Computed values

The band of the O-H stretch of OH bonded to Hf and Si (one mode per cell) at the reacting site before the step Hf-O-H* + ZnEt2 → Hf-O-ZnEt* + C2H6 (earlier: HfCl4 binds at O-H and loses Cl as HCl, then H2O replaces the grafted group's Cl with OH, releasing HCl (three times)) on α-cristobalite SiO₂(101) surface with 4.9 single silanol groups per nm² (1.6 nm² supercell) was studied in r2SCAN+rVV10, where its average interatomic distance in the bonds that stretch equals 0.969 angstrom and its Cartesian interatomic force constant along the bond equals 46.2 eV/Å².